Simulation summary

single Ir adatom on H-terminated Si(111) (one H per surface Si atom); r2SCAN+rVV10 (remark: it lies within the top layers, so is no ordinary adatom; may depend on the cell and k-mesh); d<sub>min</sub>(adatom–Si) at the lowest-energy adsorption site: 2.30 Å; adsorption height at the most stable site, measured from the clean surface's topmost atom: -1.51 Å; Hirshfeld spin moment (absolute value) of the adsorbed atom at its global-minimum adsorption site: 0.00 μB